First-principles data

## single Au atom on freestanding 1T-PtSe2 monolayer with one Se vacancy in the top Se layer, where it lands from below
r²SCAN+rVV10 results
remark: this method missed its lab check
out-of-plane position relative to the sheet centre plane: -3.05 Å

## Co/1H-WS2 free-standing monolayer with two adjacent top-face S monovacancies (one Co atom), where it lands from below
r²SCAN+rVV10 results
remark: this method missed its lab check
out-of-plane position relative to the sheet centre plane: -2.60 Å

## single Cr atom on freestanding 1T-HfS2 monolayer with one S vacancy in the top S layer, where it lands from below
r²SCAN+rVV10 results
remark: this method missed its lab check
out-of-plane position relative to the sheet centre plane: -2.00 Å

## single Ag atom on freestanding 1T-HfS2 monolayer with one S vacancy in the top S layer, where it lands from above
r²SCAN+rVV10 results
remark: this method missed its lab check
out-of-plane position relative to the sheet centre plane: 1.76 Å

## single Ga atom on freestanding 1T-SnS2 monolayer with one S vacancy in the top S layer, at the transition state for passing through
r²SCAN+rVV10 results
out-of-plane position relative to the sheet centre plane: 0.75 Å
Bader charge of Ga: 0.31 e
Hirshfeld moment on Ga: 0.05 Bohr magnetons
total spin moment M_tot: 1 Bohr magnetons
distance of closest approach between Ga and Sn atoms: 2.48 Å
sheet distortion energy (E_dist): 1.58 eV

## one niobium atom on an unsupported 1H-phase NbS2 monolayer with one sulfur vacancy on the upper side, where it lands from above
rev-vdW-DF2 results
remark: the same calculation in r2SCAN+rVV10 missed its lab check
out-of-plane position relative to the sheet centre plane: 2.04 Å

## one bismuth atom on an unsupported 1H-phase MoS2 monolayer with one sulfur vacancy on the upper side, where it lands from above
r²SCAN+rVV10 results
remark: this method missed its lab check
out-of-plane position relative to the sheet centre plane: 2.18 Å

## one Ta atom on free-standing monolayer 1T-HfS2 with one S vacancy in the upper face, at the transition state for passing through
r²SCAN+rVV10 results
out-of-plane position relative to the sheet centre plane: -0.30 Å
Bader charge of Ta: 0.94 e
distance of closest approach between Ta and S atoms: 2.35 Å
distance of closest approach between Ta and Hf atoms: 2.77 Å
sheet distortion energy (E_dist): 4.57 eV

## one platinum atom on an unsupported 1H-phase MoSe2 monolayer with one selenium vacancy on the upper side, at the transition state for passing through
r²SCAN+rVV10 results
out-of-plane position relative to the sheet centre plane: 0.42 Å
Bader charge of Pt: -0.46 e
Hirshfeld moment on Pt: 0.03 Bohr magnetons
total spin moment M_tot: 0 Bohr magnetons
distance of closest approach between Pt and Mo atoms: 2.36 Å
distance of closest approach between Pt and Se atoms: 2.43 Å

## individual Mo atom on a free-standing 1H-MoSe2 monolayer in which O occupies one Se site of the upper Se plane, where it lands from below
r²SCAN+rVV10 results
remark: this method missed its lab check
out-of-plane position relative to the sheet centre plane: -3.52 Å

## Na/1H-MoS2 free-standing monolayer with two adjacent top-face S monovacancies (one Na atom), at the transition state for passing through
r²SCAN+rVV10 results
out-of-plane position relative to the sheet centre plane: -0.10 Å
Bader charge of Na: 0.77 e
Hirshfeld moment on Na: 0.02 Bohr magnetons
total spin moment M_tot: 1 Bohr magnetons
distance of closest approach between Na and S atoms: 2.48 Å
distance of closest approach between Na and Mo atoms: 2.63 Å

## one potassium atom on an unsupported 1H-phase WSe2 monolayer with one selenium vacancy on the upper side, where it lands from above
r²SCAN+rVV10 results
remark: this method missed its lab check
out-of-plane position relative to the sheet centre plane: 3.30 Å